Simulation summary

Formula & Symmetry & Case & Method & Result \\
\hline
intermetallic TiNb6Ga & Amm2 & - & optB88-vdW & density of states within about 0.2 eV of the Fermi energy 1.128 states/eV per atom \\
HfCuSn & P63mc & +2% uniaxial strain along [1-100], other dimensions held & DFT (PBEsol) & density of states within about 0.2 eV of the Fermi energy 0.378 states/eV per atom; strain energy Es 4.546 meV/atom; axial stress under uniaxial loading (tensile positive) 4.007 GPa \\
intermetallic MnOsAl & P4/nmm & -2% uniaxial strain along [100] & PBEsol+SOC & density of states within about 0.2 eV of the Fermi energy 0.858 states/eV per atom \\
Sn3Se4Te2 & P3m1 & at 2 GPa & r2SCAN+D3(BJ)-ATM+SOC & density of states within about 0.2 eV of the Fermi energy 0.163 states/eV per atom \\